First-principles data

At the r²SCAN level, PdV2S5 (C2/m) shows a B0 of 55 GPa.

According to r²SCAN, ordered LiMg0.5Hg1.5 (No. 123) has a ⟨V_Bader⟩(Li) of 3.6 Å3, a ⟨V_Bader⟩(Mg) of 6.9 Å3 and a ⟨V_Bader⟩(Hg) of 32.8 Å3.

At the r²SCAN level, ScHf2InN (No. 123) shows a ⟨V_Bader⟩(Sc) of 11.4 Å3, a ⟨V_Bader⟩(Hf) of 17.0 Å3, a ⟨V_Bader⟩(In) of 29.9 Å3 and a ⟨V_Bader⟩(N) of 12.8 Å3.

At the r²SCAN level, Zr4AlSnC2 (P-6m2) shows an ε″ (interband, 3 eV) of 14 and an ε″ (interband, 5 eV) of 11.

According to r²SCAN, Ti3Mo2Pt (No. 65) has a plasma frequency ωp of 4.28 eV, an RMS Fermi velocity of 3.91 ×10⁵ m/s, a resistivity–mean free path product (ρλ) of 11.2 ×10⁻¹⁶ Ω m², a minimum plasma frequency of 3.84 eV, an ωp,max of 4.68 eV and a best-axis ρλ of 10.3 ×10⁻¹⁶ Ω m².

According to r²SCAN, TiCuGeSi (P4/nmm) has a rigidity modulus of 86.4 GPa, a Young's modulus of 214 GPa, a Poisson coefficient of 0.24, a density ρ of 6.21 g/cm^3, an incompressibility K of 134 GPa and an elastic anisotropy (universal index) of 0.38.

At the r²SCAN+rVV10 level, Ba4AlSb4 (No. 137) shows a theoretical fundamental gap including spin–orbit effects of 0.00 eV.

At the r²SCAN level, CaLaAl2Si2 (No. 164) shows a theoretical band gap of 0.00 eV.

According to r²SCAN, Pt2MnGe (No. 63) has a magnetic moment at the Pt site of 0.10 Bohr magnetons, a magnetic moment at the Mn site of 4.14 Bohr magnetons and a magnetic moment at the Ge site of -0.03 Bohr magnetons.

At the r²SCAN level, NiAs-type VP (No. 194) shows a distance between the nearest vanadium and phosphorus atoms of 2.42 Å.

At the r²SCAN level, Sc3Zn2Ga (No. 123) shows an ε″ (interband, 0.5 eV) of 9.9, an ε″ (interband, 0.75 eV) of 4.5, an ε″ (interband, 1 eV) of 10, an ε″ (interband, 1.25 eV) of 23, an ε″ (interband, 1.5 eV) of 28 and an ε″ (interband, 2 eV) of 22.

According to r²SCAN+U, Rb2Pu3O8(TeO3)2 (No. 2) has a volume of 17.9 Å3/atom.